Simulation summary

| compound | space group | system | method | remark | result |
|---|---|---|---|---|---|
| a-HfO2 (6.7 OH/nm²) | - | reaction O-[C3H9Si]* + Hf(OtBu)4 → O-Hf(OtBu)3* + [C3H9Si]OtBu (Hf(OtBu)4 = tetrakis(tert-butoxo)hafnium) at a full inhibitor layer of (dimethylamino)trimethylsilane (bound by SiMe3(NMe2) + H* → SiC3H9* + C2H7N; 2.5 per nm²), lateral cell area 1.19 nm², under 10 Pa of gas | transition-state theory on ωB97M-V//r2SCAN+rVV10 | not checked against measurements; crowded by its periodic images; one patch of a glass that a learned potential made; with estimated vibrations | log k (base 10, k in s⁻¹) for the surface reaction from the adsorbed state at 250 °C -8.5 |
| H-transfer step from adsorbed SiH2Br to the Mo(110) surface, SiH2Br* → SiHBr* + H* | - | - | harmonic transition-state theory on RPBE//rev-vdW-DF2 | - | log10 of the forward rate constant in s⁻¹ at 200 °C 12.7; log10 of the forward rate constant in s⁻¹ at 300 °C 12.9; log10 of the forward rate constant in s⁻¹ at 400 °C 13.0; log₁₀(k_−1/s⁻¹), reverse step, per site with θ = 1 for each reacting adsorbate, T = 300 °C 8.3 |
| O_i near the a-SiO2/a-InGaZnO4 interface | - | d = 3.0 Å from interface 2 into a-InGaZnO4, first shell: 1 In / 1 O (charge +1), 3 In (charge -2) | HISS | one site in one model; includes a wider rearrangement of the stack; not converged with the cell's size; its depth differs with its charge; the same calculation in HSE06 missed its lab check | effective correlation energy U for defect charge q = -1 -1.75 eV |
| Ga0.75Sc0.25N (wurtzite), Al content 16.7% of cation sites | - | stress-free, Ga28Sc12Al8N48 SQS supercell, one configuration | r2SCAN+rVV10 | - | effective coordination number of Ga 4.0; d_mean(Ga), bond length 1.955 angstrom; effective coordination number of Al 4.0; d_mean(Al), bond length 1.905 angstrom; effective coordination number of Sc 4.0; d_mean(Sc), bond length 2.074 angstrom |
| benzaldehyde adsorbed on amorphous SiO2 with 2.1 OSiMe3 and 2.1 OH per nm² | - | coverage 0.69 per nm², reacted: C8H9O (with CH3 from the surface, on Si) | RPBE-D3//r2SCAN+rVV10 | not checked against measurements; one small patch, and a learned potential made the glass; the surface is metastable, as it has a lower form; other products may be lower | energy change on reactive adsorption of the gas-phase molecule (negative if exothermic) -1.52 eV |
| unimolecular decomposition of MoCl3Br2(g) to MoCl2Br2(g) and Cl(g) | - | - | CCSD(T)//ωB97X-D3(BJ) | not checked against measurements; some of this molecule's thresholds have a large triples correction | energy required to break the bond at T = 0 K 1.86 eV |
| amorphous InGaZnO4 | - | O atom (bonded to 2 Ga and 1 Zn; 2.81 Å from the defect) at interstitial H (charge -1; as a hydroxyl; nearest metals Zn at 2.5 Å, Ga at 2.7 Å, Zn at 2.7 Å, In at 2.8 Å and Zn at 2.8 Å) | LAK on r2SCAN geometries | such values missed their lab check; a learned potential made the glass; metals trap two of the electrons, and in HSE06 such forms are almost never as stable as charge +1; includes a lasting rearrangement of the glass | NQCC C_Q for ¹⁷O 5.18 MHz |
| first intermediate of Si–O bond scission in Si(OH)F2-OSiH3 (SiO2 cluster model) by H3PO4 in water | - | 3 further explicit waters, etchant at 1 mol/L, associative path; at this point: adduct | ωB97M-V/SMD//B3LYP-D4 | - | Wiberg bond index (WBI) for the Si-O bond to the departing group 0.66; IAO partial charge of the central Si 1.97 e; partial charge on the leaving oxygen from intrinsic atomic orbital analysis -1.01 e |
| hexafluorobutadiene adsorbed on Si(100)-(2×1), with one NH2 and one H on each dimer, and every NH2 on the same side of the row | - | undissociated, 0.85 molecules/nm² | ωB97M-V//r2SCAN+rVV10 | not checked against measurements; at best metastable, as a reacted form is lower in r2SCAN+rVV10 | adsorption energy, negative when adsorption is favourable -0.45 eV |
| the aqueous cleavage of the Hf-O bond of Hf(OH)3-OHf(OH)3 (a cluster model of HfO2) by HF2⁻ with NH4⁺ | - | 3 further explicit waters, etchant at 1 mol/L, its parts already together, a path on which the metal first binds the new group | ωB97M-V/SMD//B3LYP-D4 | this method missed its lab check; the change with temperature is unreliable; the metal has fewer neighbors than in many solids, so may react far more easily than its film; the metal may hold too few waters; ωB97M-V's barriers on metals are below measured ones; forms with a further bridge, which can be much lower, were left out | Gibbs energy of activation at 80 °C taken as the largest increase from the reactants or any preceding minimum on or off the reaction path 88.0 kJ/mol; log10 of the pseudo-first-order Eyring rate constant per bond in s⁻¹ at 80 °C and 1 mol/L preassociated etchant -0.1 |
| [001] symmetric tilt GB Σ13(510) of fcc-Cu | - | - | RPBE | the same calculation in r2SCAN missed its lab check | σ_GB (grain boundary energy) 0.770 J m-2 |
| an N vacancy near the interface of Si3N4 on the polar faces of GaN | - | 0.8 Å into the GaN from interface 2, the N face, (000-1), of GaN against Si3N4, total charge +1, reaction: the N vacancy + H2 → 2 H on its cations | r2SCAN + harmonic transition-state theory | one path at one site in one model; the H2 is bound to the site; only H's modes are counted, with one too many at the saddle; no tunnelling; not checked against measurements | k_H/k_D for the reverse reaction at 125 °C 1.3; k_H/k_D for the reverse reaction at 400 °C 1.1 |
| the reaction Al(C2H5)2(acac)* → Al(C2H5)2* + acac* on Al/Ir-terminated IrAl(110) | - | acac: acetylacetonate | RPBE//rev-vdW-DF2 | a bond is so stretched that an adsorbate may be little more than its pieces; the barrier may be far too high, as the path may not begin at the reactant's lowest pose; the reactant is unbound in this method, so this means little | E_TS − E_IS, with the adsorbed reactant as initial state 0.41 eV |
| H at an interstitial site in amorphous Ga-Zn oxide (Ga:Zn = 1:1 at. ratio) | - | simulation cell of 162 atoms, sample ID 7, Fermi level at the conduction band bottom, energies vs. ½H2 | HSE06 (relaxed in HSE06) | a learned potential made the glass; the activation energy is too high, to judge by measurements | combined formation (lowest) and long-range migration energy, E_f + E_b, in the +1 charge state 0.93 eV |
| w-ZnO | - | (0001) film strained biaxially by -2%, no domain walls | DFT (LDA) | not checked against measurements; may be wrong, to judge by measurements | d33,f (clamped film, out-of-plane) 3.91 pm/V |
| cubic CoSi2 | Fm-3m | C1 (fluorite) structure, pulled along [111] with a hydrostatic tensile preload held at 2 GPa, other stresses relaxed, stress and strain net of the preload | DFT-r2SCAN | the structure may change to another form before the highest stress | transverse strain ε_⊥ orthogonal to [1-10] and the load under an applied tensile strain of 9.4% -2.8 %; transverse strain ε_⊥ orthogonal to [1-10] and the load under an applied tensile strain of 10% -3.0 %; transverse strain ε_⊥ orthogonal to [1-10] and the load under an applied tensile strain of 12.5% -3.5 %; transverse strain ε_⊥ orthogonal to [1-10] and the load under an applied tensile strain of 15% -3.9 %; transverse strain ε_⊥ orthogonal to [1-10] and the load under an applied tensile strain of 17.5% -4.2 %; transverse strain ε_⊥ orthogonal to [1-10] and the load under an applied tensile strain of 20% -4.5 % |